Relaxed structures from a DFT study of As on O's site at the perfect basal screw dislocation in ZnO (P63mc)

They can include metastable forms and reference structures, such as a clean host or a free molecule. Learned potentials proposed many of the starting structures, and made any amorphous part.

Carriers that the clean core traps (288 O and 288 Zn atoms, charge +2), relaxed in r2SCAN:
576
Lattice="16.8602 -15.5683 1.6174 16.7856 15.5684 -1.618 0 0 12.941" pbc="T T T"
O 23.575 7.459 -0.678
Zn 10.485 8.085 -0.653
O 12.349 7.47 -0.469
Zn 21.719 8.099 -0.482
O 21.719 10.079 -0.468
Zn 12.353 10.684 -0.482
O 21.715 4.889 -0.383
Zn 12.36 5.494 -0.398
O 17.966 7.484 -0.387
Zn 16.098 8.099 -0.382
O 16.099 10.075 -0.387
Zn 17.968 10.698 -0.38
O 16.104 4.881 -0.304
Zn 17.971 5.509 -0.3
O 17.961 12.674 -0.301
Zn 16.092 13.291 -0.295
O 12.339 2.276 -0.187
Zn 21.702 2.918 -0.208
O 17.96 2.288 -0.133
Zn 16.095 2.909 -0.128
O 16.14 -0.304 0.13
Zn 18.008 0.322 0.125
O 21.763 -0.301 0.188
Zn 12.385 0.314 0.193
O 3.93 2.286 0.209
Zn 30.108 2.909 0.184
O 18.004 -2.894 0.305
Zn 16.133 -2.276 0.297
Zn 23.606 0.354 0.332
O 12.389 -2.907 0.381
Zn 21.751 -2.273 0.4
O 10.54 -0.304 0.411
O 26.312 2.243 0.365
Zn 7.712 2.863 0.461
O 23.614 -2.882 0.614
Zn 10.531 -2.269 0.58
O 7.713 4.842 0.59
Zn 26.37 5.477 0.613
O 10.528 -5.5 0.676
Zn 23.619 -4.861 0.655
O 27.35 -5.504 0.942
Zn 24.515 8.091 0.941
Zn 6.795 -4.859 0.966
O 6.788 -2.878 1.01
Zn 27.352 -2.269 1.038
O 24.536 4.844 1.031
Zn 9.548 5.472 1.005
O 9.544 7.453 0.965
O 20.772 7.487 1.134
Zn 13.292 8.091 1.149
O 13.294 10.067 1.135
O 29.209 -2.91 1.236
Zn 4.926 -2.274 1.225
O 27.362 -0.306 1.205
Zn 24.537 2.868 1.158
O 13.301 4.874 1.22
Zn 20.776 5.513 1.234
O 15.159 7.477 1.235
Zn 18.906 8.104 1.232
O 18.906 10.081 1.237
Zn 15.16 10.692 1.232
Zn 20.777 10.697 1.15
Zn 6.78 0.35 1.292
O 9.487 2.244 1.252
O 18.909 4.889 1.318
Zn 15.167 5.501 1.313
O 15.154 12.667 1.321
Zn 18.902 13.294 1.319
O 4.936 -0.299 1.436
Zn 29.205 0.317 1.423
O 20.757 2.285 1.412
Zn 13.288 2.905 1.433
O 32.958 -0.305 1.49
Zn 1.179 0.321 1.497
O 15.153 2.285 1.489
Zn 18.899 2.917 1.484
O 15.188 -13.284 1.747
O 18.952 -0.302 1.746
Zn 15.197 0.316 1.745
Zn 18.931 -12.653 1.754
O 13.335 -0.308 1.815
Zn 20.815 0.336 1.797
O 29.161 2.274 1.803
Zn 4.876 2.914 1.83
O 18.945 -10.68 1.919
Zn 15.202 -10.065 1.922
O 15.196 -2.899 1.916
Zn 18.942 -2.273 1.921
O 13.338 -10.693 2.015
Zn 20.811 -10.059 2.004
O 15.199 -8.09 2
Zn 18.942 -7.466 2.007
O 18.948 -5.489 2.002
Zn 15.199 -4.875 2.003
O 20.81 -2.895 2.02
Zn 13.326 -2.28 1.995
O 24.616 -0.279 1.992
Zn 9.549 0.33 2.019
Zn 27.307 2.897 1.982
O 20.811 -8.083 2.104
Zn 13.329 -7.474 2.085
O 13.334 -5.498 2.099
Zn 20.816 -4.873 2.088
O 6.708 2.252 2.052
O 9.574 -2.891 2.202
Zn 24.566 -2.249 2.226
O 27.327 4.856 2.23
Zn 6.76 5.474 2.211
O 9.582 -8.112 2.271
Zn 24.551 -7.482 2.298
O 24.557 -5.5 2.274
Zn 9.586 -4.869 2.292
O 7.733 -5.496 2.583
Zn 26.41 -4.871 2.561
Zn 7.743 -2.251 2.634
O 10.504 4.855 2.624
Zn 23.584 5.479 2.644
O 23.575 7.459 2.557
Zn 10.485 8.084 2.582
O 26.397 -2.895 2.65
O 3.983 -2.892 2.84
Zn 26.373 0.335 2.832
O 23.533 2.25 2.803
Zn 12.36 5.494 2.837
O 12.35 7.47 2.767
O 17.966 7.484 2.849
Zn 21.719 8.099 2.753
O 16.099 10.075 2.849
O 21.719 10.079 2.767
Zn 12.353 10.684 2.754
Zn 30.147 -2.28 2.857
O 7.792 -0.277 2.867
Zn 10.483 2.892 2.871
O 16.104 4.881 2.931
O 21.715 4.889 2.852
Zn 17.971 5.509 2.935
Zn 16.098 8.099 2.853
Zn 17.968 10.698 2.855
O 17.961 12.674 2.935
Zn 16.092 13.291 2.941
O 30.154 -0.311 3.037
O 12.339 2.276 3.049
Zn 21.702 2.918 3.027
O 2.123 -0.301 3.112
Zn 3.988 0.334 3.061
Zn 32.015 0.317 3.109
O 17.96 2.288 3.103
Zn 16.095 2.909 3.107
O 17.994 -13.281 3.37
Zn 16.128 -12.658 3.364
O 16.141 -0.304 3.365
O 21.763 -0.301 3.423
Zn 12.385 0.315 3.428
Zn 18.008 0.322 3.36
O 3.93 2.286 3.444
Zn 30.108 2.909 3.419
O 16.14 -10.686 3.54
Zn 18.005 -10.06 3.537
O 18.004 -2.894 3.54
Zn 16.133 -2.276 3.532
O 21.752 -10.68 3.621
Zn 12.396 -10.07 3.633
O 18.005 -8.085 3.625
Zn 16.135 -7.468 3.618
O 16.14 -5.492 3.622
Zn 18.007 -4.87 3.618
O 12.389 -2.907 3.616
Zn 21.751 -2.273 3.635
O 10.54 -0.304 3.647
Zn 23.606 0.354 3.567
O 26.312 2.243 3.601
O 12.388 -8.095 3.703
Zn 21.756 -7.472 3.721
O 21.759 -5.492 3.708
Zn 12.39 -4.882 3.715
Zn 7.712 2.863 3.697
O 23.614 -2.882 3.849
Zn 10.531 -2.269 3.815
O 7.713 4.842 3.825
Zn 26.37 5.477 3.848
O 23.613 -8.112 3.916
Zn 10.522 -7.479 3.89
O 10.528 -5.5 3.912
Zn 23.619 -4.861 3.89
O 27.35 -5.504 4.177
Zn 6.795 -4.859 4.201
O 6.788 -2.878 4.245
Zn 9.548 5.472 4.24
O 9.544 7.453 4.2
Zn 24.515 8.091 4.176
Zn 27.352 -2.269 4.273
O 24.536 4.843 4.266
O 27.362 -0.306 4.44
Zn 24.537 2.867 4.393
O 20.772 7.487 4.37
Zn 13.292 8.09 4.385
O 13.294 10.067 4.37
Zn 20.777 10.697 4.386
O 29.209 -2.911 4.471
Zn 4.926 -2.274 4.46
Zn 6.78 0.35 4.527
O 9.487 2.244 4.487
O 13.301 4.874 4.455
Zn 15.167 5.501 4.549
Zn 20.776 5.513 4.469
O 15.159 7.477 4.471
Zn 18.906 8.104 4.467
O 18.906 10.081 4.472
Zn 15.16 10.692 4.467
O 20.757 2.285 4.647
O 18.909 4.889 4.553
O 15.154 12.667 4.556
Zn 18.902 13.294 4.554
O 4.936 -0.299 4.671
O 32.958 -0.305 4.725
Zn 1.179 0.321 4.732
Zn 29.205 0.316 4.659
O 15.153 2.285 4.725
Zn 13.288 2.905 4.668
Zn 18.899 2.917 4.719
O 15.188 -13.284 4.982
Zn 18.931 -12.653 4.989
O 13.335 -0.308 5.05
O 18.952 -0.302 4.981
Zn 15.197 0.316 4.98
Zn 20.815 0.336 5.032
O 29.161 2.274 5.038
Zn 4.876 2.914 5.065
O 18.945 -10.68 5.155
Zn 15.202 -10.065 5.157
Zn 20.811 -10.059 5.239
O 15.199 -8.09 5.236
Zn 18.942 -7.466 5.242
O 18.948 -5.489 5.237
Zn 15.198 -4.875 5.238
O 15.196 -2.899 5.151
Zn 13.326 -2.28 5.231
Zn 18.942 -2.273 5.156
O 24.616 -0.279 5.227
Zn 27.306 2.897 5.217
O 13.338 -10.693 5.251
O 20.811 -8.083 5.339
Zn 13.329 -7.474 5.321
O 13.334 -5.498 5.334
Zn 20.816 -4.873 5.324
O 20.81 -2.895 5.255
Zn 9.549 0.33 5.254
O 6.708 2.252 5.287
O 9.574 -2.891 5.437
Zn 6.76 5.474 5.446
O 9.582 -8.112 5.506
Zn 24.551 -7.482 5.533
O 24.557 -5.5 5.509
Zn 9.586 -4.869 5.527
Zn 24.565 -2.25 5.461
O 27.327 4.856 5.465
O 7.733 -5.496 5.818
Zn 26.41 -4.872 5.796
O 23.575 7.459 5.792
Zn 10.485 8.084 5.817
O 26.397 -2.895 5.886
Zn 7.743 -2.251 5.869
O 10.504 4.855 5.859
Zn 23.584 5.478 5.88
O 23.533 2.25 6.038
O 12.35 7.47 6.002
Zn 21.719 8.099 5.988
O 21.719 10.079 6.002
Zn 12.353 10.684 5.989
O 3.983 -2.893 6.075
Zn 30.147 -2.28 6.092
O 7.792 -0.277 6.102
Zn 26.373 0.335 6.067
Zn 10.483 2.892 6.106
O 21.715 4.889 6.087
Zn 12.36 5.494 6.072
O 17.966 7.484 6.084
Zn 16.098 8.099 6.089
O 16.099 10.075 6.084
Zn 17.968 10.698 6.09
O 16.104 4.881 6.167
Zn 17.971 5.509 6.17
O 17.961 12.674 6.17
Zn 16.092 13.291 6.176
O 2.123 -0.301 6.347
O 30.154 -0.311 6.273
Zn 3.988 0.334 6.297
Zn 32.015 0.317 6.345
O 12.339 2.276 6.284
O 17.96 2.288 6.338
Zn 16.095 2.909 6.342
Zn 21.702 2.918 6.262
O 17.994 -13.281 6.605
Zn 16.128 -12.658 6.6
O 16.14 -0.304 6.6
Zn 18.008 0.322 6.595
O 21.763 -0.301 6.658
Zn 12.385 0.315 6.663
O 3.93 2.286 6.679
Zn 30.108 2.909 6.655
O 16.14 -10.686 6.775
Zn 18.005 -10.06 6.772
O 18.004 -2.894 6.775
Zn 16.133 -2.276 6.767
Zn 23.606 0.354 6.802
O 26.311 2.243 6.836
O 21.752 -10.68 6.857
Zn 12.395 -10.07 6.868
O 12.388 -8.095 6.938
O 18.005 -8.085 6.86
Zn 16.135 -7.468 6.853
O 16.14 -5.492 6.857
O 21.759 -5.492 6.943
Zn 18.007 -4.87 6.853
O 12.389 -2.907 6.851
Zn 21.751 -2.273 6.87
O 10.54 -0.304 6.882
Zn 7.712 2.863 6.932
Zn 21.756 -7.472 6.957
Zn 12.39 -4.882 6.95
Zn 10.531 -2.269 7.05
Zn 10.522 -7.48 7.125
O 10.528 -5.5 7.147
Zn 23.619 -4.861 7.125
O 23.614 -2.882 7.084
O 7.713 4.842 7.06
Zn 26.37 5.477 7.083
O 23.613 -8.112 7.151
O 27.35 -5.504 7.412
Zn 6.795 -4.859 7.437
O 9.544 7.453 7.435
Zn 24.515 8.091 7.411
O 6.788 -2.878 7.481
Zn 27.352 -2.27 7.508
O 24.536 4.843 7.501
Zn 9.548 5.472 7.476
Zn 24.537 2.867 7.628
O 20.772 7.487 7.605
Zn 13.292 8.091 7.62
O 13.294 10.067 7.606
Zn 20.777 10.697 7.621
O 29.209 -2.911 7.706
Zn 4.926 -2.274 7.696
O 27.361 -0.307 7.675
O 9.487 2.244 7.723
O 13.301 4.874 7.69
Zn 20.776 5.513 7.704
O 15.159 7.477 7.706
Zn 18.906 8.104 7.702
O 18.906 10.081 7.707
Zn 15.16 10.692 7.702
Zn 6.78 0.35 7.762
O 18.909 4.889 7.788
Zn 15.167 5.501 7.784
O 15.154 12.667 7.791
Zn 18.902 13.294 7.789
O 4.936 -0.299 7.906
Zn 29.205 0.317 7.894
O 20.757 2.285 7.883
Zn 13.288 2.905 7.903
O 32.958 -0.305 7.96
Zn 1.179 0.321 7.968
O 15.153 2.285 7.96
Zn 18.899 2.917 7.955
O 15.188 -13.284 8.217
Zn 18.931 -12.653 8.224
O 18.951 -0.302 8.216
Zn 15.197 0.316 8.215
O 13.335 -0.308 8.285
Zn 20.815 0.336 8.268
O 29.161 2.275 8.274
Zn 4.876 2.914 8.301
O 18.945 -10.68 8.39
Zn 15.202 -10.065 8.393
O 15.196 -2.899 8.387
Zn 18.942 -2.273 8.391
O 13.338 -10.693 8.486
Zn 20.811 -10.059 8.474
O 15.199 -8.09 8.471
Zn 18.942 -7.466 8.477
O 18.947 -5.489 8.472
Zn 15.198 -4.875 8.474
O 20.81 -2.895 8.49
Zn 13.326 -2.28 8.466
O 24.616 -0.279 8.463
Zn 9.549 0.33 8.49
O 6.708 2.252 8.523
Zn 27.306 2.897 8.453
O 20.811 -8.083 8.574
Zn 13.329 -7.474 8.556
O 13.334 -5.498 8.57
Zn 20.816 -4.873 8.559
O 9.582 -8.112 8.741
O 24.557 -5.5 8.744
O 9.574 -2.891 8.672
Zn 24.565 -2.25 8.697
O 27.327 4.857 8.7
Zn 6.76 5.474 8.681
Zn 24.551 -7.482 8.768
Zn 9.586 -4.869 8.762
Zn 26.41 -4.871 9.031
O 23.575 7.459 9.027
O 7.733 -5.496 9.053
O 26.397 -2.895 9.121
Zn 7.743 -2.251 9.104
O 10.505 4.855 9.094
Zn 23.584 5.479 9.115
Zn 10.485 8.085 9.052
O 12.349 7.47 9.237
Zn 21.719 8.099 9.223
O 21.719 10.079 9.237
Zn 12.353 10.684 9.224
O 3.983 -2.893 9.31
Zn 30.147 -2.28 9.327
O 7.792 -0.277 9.337
Zn 26.373 0.335 9.302
O 23.533 2.25 9.274
Zn 10.483 2.892 9.341
O 21.715 4.889 9.323
Zn 12.36 5.494 9.307
O 17.966 7.484 9.319
Zn 16.098 8.099 9.324
O 16.099 10.075 9.319
Zn 17.968 10.698 9.326
O 16.104 4.881 9.402
Zn 17.971 5.509 9.406
O 17.961 12.674 9.405
Zn 16.092 13.291 9.411
O 30.154 -0.311 9.508
Zn 3.988 0.334 9.532
O 12.339 2.276 9.519
Zn 21.702 2.918 9.498
O 2.123 -0.301 9.583
Zn 32.015 0.317 9.58
O 17.96 2.288 9.573
Zn 16.095 2.909 9.578
O 17.994 -13.281 9.841
Zn 16.128 -12.658 9.835
O 16.14 -0.304 9.835
Zn 18.008 0.322 9.83
O 21.762 -0.301 9.893
Zn 12.385 0.315 9.899
O 3.93 2.286 9.915
Zn 30.108 2.909 9.89
O 16.14 -10.686 10.011
Zn 18.005 -10.06 10.007
O 18.004 -2.894 10.011
Zn 16.133 -2.276 10.003
Zn 23.605 0.354 10.037
O 21.752 -10.68 10.092
Zn 12.396 -10.07 10.104
O 18.005 -8.085 10.095
Zn 16.135 -7.468 10.088
O 16.14 -5.492 10.093
Zn 18.007 -4.87 10.088
O 12.389 -2.907 10.086
Zn 21.75 -2.273 10.106
O 10.54 -0.304 10.117
O 26.312 2.243 10.072
O 12.388 -8.095 10.174
Zn 21.756 -7.472 10.192
O 21.759 -5.492 10.178
Zn 12.39 -4.882 10.185
Zn 7.712 2.863 10.167
O 23.613 -2.882 10.319
Zn 10.531 -2.269 10.285
O 7.713 4.842 10.295
Zn 26.37 5.477 10.318
O 23.613 -8.112 10.386
Zn 10.522 -7.48 10.36
O 10.528 -5.5 10.382
Zn 23.619 -4.861 10.361
O 27.35 -5.504 10.647
Zn 24.515 8.091 10.646
Zn 6.795 -4.859 10.672
O 6.788 -2.878 10.716
Zn 27.352 -2.269 10.743
O 24.536 4.844 10.737
Zn 9.548 5.472 10.711
O 9.544 7.453 10.67
O 20.772 7.487 10.84
O 13.294 10.067 10.841
O 29.209 -2.91 10.942
Zn 4.926 -2.274 10.931
O 27.362 -0.306 10.91
Zn 24.537 2.868 10.864
O 13.301 4.874 10.926
Zn 20.776 5.513 10.94
O 15.159 7.477 10.941
Zn 13.292 8.091 10.855
Zn 18.906 8.104 10.938
O 18.906 10.081 10.942
Zn 15.16 10.692 10.937
Zn 20.777 10.697 10.856
Zn 6.78 0.35 10.997
O 9.487 2.244 10.958
O 18.909 4.889 11.024
Zn 15.167 5.501 11.019
O 15.154 12.667 11.026
Zn 18.902 13.294 11.025
O 4.936 -0.299 11.142
Zn 29.205 0.317 11.129
O 20.757 2.285 11.118
Zn 13.288 2.905 11.138
O 32.958 -0.305 11.195
Zn 1.179 0.321 11.203
O 15.153 2.285 11.195
Zn 18.899 2.917 11.19
O 15.188 -13.284 11.452
Zn 18.931 -12.653 11.46
O 13.335 -0.308 11.52
O 18.952 -0.302 11.451
Zn 15.197 0.316 11.45
Zn 20.815 0.336 11.503
O 29.161 2.274 11.509
Zn 4.876 2.914 11.536
O 18.945 -10.68 11.625
Zn 15.202 -10.065 11.628
O 15.196 -2.899 11.622
Zn 18.942 -2.273 11.627
O 13.338 -10.693 11.721
Zn 20.811 -10.059 11.71
O 15.199 -8.09 11.706
Zn 18.942 -7.466 11.713
O 18.948 -5.489 11.707
Zn 15.199 -4.875 11.709
O 20.81 -2.895 11.725
Zn 13.326 -2.28 11.701
O 24.616 -0.279 11.697
Zn 9.549 0.33 11.725
Zn 27.306 2.897 11.687
O 20.811 -8.083 11.81
Zn 13.329 -7.474 11.791
O 13.334 -5.498 11.805
Zn 20.816 -4.873 11.794
O 6.708 2.252 11.758
O 9.574 -2.891 11.907
Zn 24.565 -2.249 11.932
O 27.327 4.857 11.936
Zn 6.76 5.474 11.916
O 9.582 -8.112 11.977
Zn 24.552 -7.481 12.004
O 24.557 -5.5 11.98
Zn 9.586 -4.869 11.997
O 7.733 -5.496 12.288
Zn 26.41 -4.871 12.266
Zn 7.743 -2.251 12.34
O 10.505 4.855 12.33
O 26.397 -2.894 12.356
Zn 23.584 5.479 12.35
O 3.983 -2.893 12.546
Zn 26.373 0.336 12.537
O 23.533 2.251 12.509
Zn 30.147 -2.28 12.562
O 7.792 -0.277 12.572
Zn 10.483 2.892 12.577
O 30.154 -0.311 12.743
O 2.123 -0.301 12.818
Zn 3.988 0.334 12.767
Zn 32.015 0.317 12.815
O 17.994 -13.281 13.076
Zn 16.128 -12.658 13.07
O 16.14 -10.686 13.246
Zn 18.005 -10.06 13.242
O 21.752 -10.68 13.327
Zn 12.396 -10.07 13.339
O 18.005 -8.085 13.33
Zn 16.135 -7.468 13.324
O 16.14 -5.492 13.328
Zn 18.007 -4.87 13.324
O 12.388 -8.095 13.409
Zn 21.756 -7.472 13.427
O 21.759 -5.492 13.413
Zn 12.39 -4.882 13.421
O 23.613 -8.112 13.622
Zn 10.522 -7.479 13.596
